## HgTe (C222)
DFT-HSE06 results
near-Fermi-level density of states (DOS, window half-width ≈ 0.4 eV): 0.036 states/eV per atom

## BaIn2 (Imma)
revTPSS results
remark: doubtful: the average over energy may be far from the value at the Fermi level itself, and can even change the other way
near-Fermi-level density of states (DOS, window half-width ≈ 0.4 eV): 0.346 states/eV per atom

## Ag4CuAu3Bi4 (I-42m), on the lattice of Ag4CuAu3Sb4
PBEsol+D3 results
near-Fermi-level density of states (DOS, window half-width ≈ 0.4 eV): 0.299 states/eV per atom

## La2YFe3Si6 (C2/m)
WC results
near-Fermi-level density of states (DOS, window half-width ≈ 0.4 eV): 0.745 states/eV per atom

## TiTaSi (P4/nmm)
r²SCAN-L results
near-Fermi-level density of states (DOS, window half-width ≈ 0.4 eV): 0.600 states/eV per atom

## BaSrMg2Ge2 (P4mm)
DFT-PBEsol results
near-Fermi-level density of states (DOS, window half-width ≈ 0.4 eV): 0.164 states/eV per atom
highest Gamma-point phonon wavenumber of the calculated cell: 271.2 cm^-1

## FeRh3Ga2 (P4/mmm)
DFT-HSE06 results
near-Fermi-level density of states (DOS, window half-width ≈ 0.4 eV): 0.277 states/eV per atom
spin polarization around the Fermi energy: -28.48 %
largest local spin magnetic moment μ_spin: 3.719 μ_B

## MgYAu2 (P4/mmm)
optB88-vdW results
near-Fermi-level density of states (DOS, window half-width ≈ 0.4 eV): 0.518 states/eV per atom

## LaSc2InN (P4/mmm)
r²SCAN+SOC results
near-Fermi-level density of states (DOS, window half-width ≈ 0.4 eV): 0.578 states/eV per atom

## Nb2Pt (P4/nmm)
mBEEF results
near-Fermi-level density of states (DOS, window half-width ≈ 0.4 eV): 0.772 states/eV per atom

## Rh4NiPtAl6 (I4/mmm)
OFR2 results
near-Fermi-level density of states (DOS, window half-width ≈ 0.4 eV): 0.430 states/eV per atom

## NbWTiO9 (P3m1)
r²SCAN-L results
near-Fermi-level density of states (DOS, window half-width ≈ 0.4 eV): 0.475 states/eV per atom
spin polarization around the Fermi energy: -67.14 %
largest local spin magnetic moment μ_spin: 0.546 μ_B